Computed values

Q: What does r2SCAN+rVV10 give for one Ar atom in amorphous SiOₓ with x = 1.5 (modelled as Si44O66) (remark: not checked against measurements; the glass is a bond-switching model)?
A: The solution energy at the most stable site (relative to the free gas, negative if bound, median of 5 cells) is -0.26 eV and the median solution energy over 5 cells with zero-point correction (most favourable site in each, relative to the free gas, negative if bound) is -0.25 eV.

Task: estimate the r2SCAN on r2SCAN+rVV10 geometries result for one Ar atom in amorphous phase of Ga2O3 (remark: not checked against measurements; a learned potential made the glass).
Answer: solution energy at the most stable site (relative to the free gas, negative if bound, median of 5 cells) 1.16 eV

Q: What does PBE0-D3(BJ) on r2SCAN+rVV10 geometries give for one Ne atom in amorphous GeSe2 (remark: not checked against measurements; a learned potential made the glass)?
A: The solution energy at the most stable site (relative to the free gas, negative if bound, median of 5 cells) is -0.07 eV.

Q: What does r2SCAN on r2SCAN+rVV10 geometries give for one NO molecule in amorphous phase of TiSi2O6 (remark: not checked against measurements; a learned potential made the glass; the search can miss sites where the gas takes an electron or reacts; in some cells counted from a lower form of the glass)?
A: The solution energy at the most stable site (relative to the free gas, negative if bound, median of 5 cells) is -0.22 eV.

Q: What does PBE0-D3(BJ) on r2SCAN+rVV10 geometries give for one Ne atom in amorphous phase of Y2Si2O7 (remark: not checked against measurements; a learned potential made the glass)?
A: The solution energy at the most stable site (relative to the free gas, negative if bound, median of 5 cells) is 0.12 eV.